1. V2O5 (space group C2/m), at 600 K: r2SCAN+rVV10 median group speed of heat-carrying modes in the direction of best heat conduction 3.2 km s⁻¹, median lifetime of heat-carrying phonons along the direction of highest thermal conductivity 1.8 ps
2. KBPO4F (space group Cc, no. 9), for T = 600 K: r2SCAN median group speed of heat-carrying modes in the direction of poorest heat conduction 2.0 km s⁻¹, median heat-carrier lifetime in the least thermally conductive direction 1.7 ps
3. ScI3 (scandium iodide) (space group R-3, no. 148), for T = 600 K: r2SCAN+rVV10 median group speed of heat-carrying modes in the direction of best heat conduction 1.1 km s⁻¹, median lifetime of heat-carrying phonons along the direction of highest thermal conductivity 5.0 ps
4. GeP2S6 (space group R3, no. 146), for T = 600 K: r2SCAN+rVV10 median group speed of heat-carrying modes in the direction of poorest heat conduction 2.1 km s⁻¹, median heat-carrier lifetime in the least thermally conductive direction 16 ps
5. CrSbSe3 (space group P21/m, no. 11), for T = 600 K: r2SCAN+rVV10 median group speed of heat-carrying modes in the direction of best heat conduction 1.6 km s⁻¹, median lifetime of heat-carrying phonons along the direction of highest thermal conductivity 10 ps
6. La2HfO5 (space group Pnma), at 300 K: r2SCAN median group speed of heat-carrying modes in the direction of poorest heat conduction 2.1 km s⁻¹, median heat-carrier lifetime in the least thermally conductive direction 38 ps
7. Rb2Pt3S4 (rubidium platinum sulfide) (space group Fmmm, no. 69), for T = 300 K: r2SCAN+rVV10 median group speed of heat-carrying modes in the direction of best heat conduction 1.3 km s⁻¹, median lifetime of heat-carrying phonons along the direction of highest thermal conductivity 8.6 ps
8. MnZrSe3 (manganese zirconium selenide) (space group P21/m, no. 11), for T = 300 K: r2SCAN+rVV10 median group speed of heat-carrying modes in the direction of best heat conduction 1.4 km s⁻¹, median lifetime of heat-carrying phonons along the direction of highest thermal conductivity 3.9 ps
9. GaCrS3 (space group Pnma), at 300 K: r2SCAN median group speed of heat-carrying modes in the direction of poorest heat conduction 1.8 km s⁻¹, median heat-carrier lifetime in the least thermally conductive direction 85 ps
10. Ga4B6O15 (space group R3), at 300 K: r2SCAN median group speed of heat-carrying modes in the direction of best heat conduction 3.4 km s⁻¹, median lifetime of heat-carrying phonons along the direction of highest thermal conductivity 14 ps
11. PtCr2O8 (space group C2/m), at 300 K: r2SCAN+rVV10 median group speed of heat-carrying modes in the direction of best heat conduction 2.6 km s⁻¹, median lifetime of heat-carrying phonons along the direction of highest thermal conductivity 5.7 ps
12. Sr2NCl (space group R-3m), at 600 K: r2SCAN median group speed of heat-carrying modes in the direction of poorest heat conduction 1.8 km s⁻¹, median heat-carrier lifetime in the least thermally conductive direction 4.4 ps
13. Cs2NaScP2 (cesium sodium scandium phosphide) (space group Ibam, no. 72), for T = 300 K: r2SCAN+rVV10 median group speed of heat-carrying modes in the direction of poorest heat conduction 1.3 km s⁻¹, median heat-carrier lifetime in the least thermally conductive direction 15 ps
14. RhF4 (rhodium fluoride) (space group Fdd2, no. 43), for T = 600 K: r2SCAN median group speed of heat-carrying modes in the direction of best heat conduction 2.2 km s⁻¹, median lifetime of heat-carrying phonons along the direction of highest thermal conductivity 5.9 ps
15. LuBi2O4Br (space group P4/mmm, no. 123), for T = 300 K: r2SCAN median group speed of heat-carrying modes in the direction of poorest heat conduction 1.2 km s⁻¹, median heat-carrier lifetime in the least thermally conductive direction 32 ps
16. BiTeI (space group P3m1, no. 156), for T = 300 K: r2SCAN+rVV10 median group speed of heat-carrying modes in the direction of best heat conduction 0.99 km s⁻¹, median lifetime of heat-carrying phonons along the direction of highest thermal conductivity 16 ps